r²SCAN gives YNi<sub>2</sub>Ge<sub>2</sub> (I4/mmm) (remark: not checked against measurements) a ballistic conductance per unit area across the (001) plane of 0.712 ×10¹⁵ S/m², a ballistic conductance per unit area across the (100) plane of 0.620 ×10¹⁵ S/m², a ballistic conductance per unit area across the (110) plane of 0.602 ×10¹⁵ S/m², a ballistic conductance per unit area across the (101) plane of 0.663 ×10¹⁵ S/m², a ballistic conductance per unit area across the (111) plane of 0.628 ×10¹⁵ S/m² and a ballistic conductance per area, mean over all planes of 0.669 ×10¹⁵ S/m². r²SCAN predicts that LaPdCd<sub>2</sub> (Cmcm) (r2SCAN structure, axes a < c < b) has a ballistic conductance per unit area across the (001) plane of 0.306 ×10¹⁵ S/m², a ballistic conductance per unit area across the (100) plane of 0.444 ×10¹⁵ S/m², a ballistic conductance per unit area across the (010) plane of 0.218 ×10¹⁵ S/m², a ballistic conductance per unit area across the (110) plane of 0.422 ×10¹⁵ S/m², a ballistic conductance per unit area across the (101) plane of 0.421 ×10¹⁵ S/m² and a ballistic conductance per unit area across the (011) plane of 0.286 ×10¹⁵ S/m².